First-principles data

the second intermediate in the aqueous oxidation of the Ge-Si bond of Ge(OH)3-SiH3 (a cluster model of SiGe) by peracetic acid with HF (3 further explicit waters, etchant at 1 mol/L, its parts already together, multistep oxidation; at this point: with the bond whole) was studied in ωB97M-V/SMD//B3LYP-D4, where its Wiberg bond index (WBI) for the Ge-Si bond to the departing group equals 0.82, its intrinsic atomic orbital (IAO) charge on the Ge center equals 1.22 e and its IAO atomic charge on the departing Si atom equals 0.66 e.